First-principles data

## La5Sn3O (space group P6_3/mcm)
r²SCAN results
a-axis lattice constant: 9.458 angstrom
lattice constant c: 6.808 angstrom

## InCrFBr2 (space group P4/mmm), neutral Cr vacancy, 30-atom cell
GGA-PBEsol results
density of states within about 0.4 eV of the Fermi energy: 0.208 states/eV per atom
spin polarization near the Fermi level: 99.27 %
total spin magnetic moment of the cell: 18 μ_B
largest local spin magnetic moment μ_spin: 3.083 μ_B

## Ca4Bi2O (space group I4/mmm), antimony on the bismuth site, 1 in every 10 substituted
B1WC results
calculated largest spacing between adjacent energy levels near the Fermi level: 1.655 eV
calculated occupied-unoccupied gap: 1.655 eV

## Y2Pt4InAl(10-10) slab (space group P-3m1), 11.5 Å thick layer
HSE06 results
density of states within about 0.2 eV of the Fermi energy: 0.409 states/eV per atom

## InAl3N3P (space group P3m1), arsenic on the phosphorus site, 1 in every 4 substituted
r²SCAN results
density of states within about 0.4 eV of the Fermi energy: 0.067 states/eV per atom

## CsK2ScP2O8 (space group P-3m1), neutral missing potassium atom, supercell of 28 atoms
r²SCAN results
total spin magnetic moment of the cell: 1 μ_B
largest local spin magnetic moment μ_spin: 0.138 μ_B

## Ni7Ge2Si (space group I4/mmm), (100) surface, 7.2 Å film
HSE06 results
calculated bandgap energy: 0.00 eV

## PdTeSe (space group P21/m), (010) surface, 9.8 Å film
r²SCAN results
nearest-neighbor distance averaged over all atoms: 2.551 angstrom
z_max − z_min of the slab's atomic positions: 8.242 angstrom
smallest interatomic separation: 2.506 angstrom

## Cu2HfS3(100) slab (space group P2_1/m), 18.1 Å thick layer
HSE12s+SOC results
remark: doubtful: it includes the strain energy of another functional's geometry
specific surface energy: 0.27 J m-2

## YInBi2 (space group P4/mmm), (110) surface, 5.9 Å film
GGA-PBEsol results
density of states within about 0.2 eV of the Fermi energy: 0.547 states/eV per atom

## Pt5PdZn4 (space group P4/mmm), (101) surface, 11.1 Å film
BEEF-vdW results
remark: doubtful: it includes the strain energy of another functional's geometry
specific surface energy: 1.63 J m-2

## Cd5ZnS2Se4 (space group P31m), neutral antisite sulfur on the cadmium sublattice (next to 1 S and 3 Se), supercell of 36 atoms
PBEsol+SOC results
total spin magnetic moment of the cell: 1.995 μ_B
largest local spin magnetic moment μ_spin: 0.539 μ_B
maximum on-site orbital magnetic moment (absolute value): 0.004 μ_B

## In4AlAsSb4 (space group Imm2)
r²SCAN results
remark: doubtful: the gap is so narrow that the bands may be inverted
electron effective mass: 0.02 m_0

## BaPdAg2In4 (space group R-3m), iron on the palladium site, 1 in every 4 substituted
GGA-PBEsol results
density of states within about 0.4 eV of the Fermi energy: 0.426 states/eV per atom
spin polarization near the Fermi level: -3.04 %
largest local spin magnetic moment μ_spin: 2.253 μ_B

## CaNiSb2 (space group P4/nmm)
r²SCAN results
calculated bandgap energy: 0.00 eV

## SnCl2 (tin dichloride) (space group C2/m), two-dimensional crystal, 2-layer slab
LDA results
energy of cleavage: 0.35 J m-2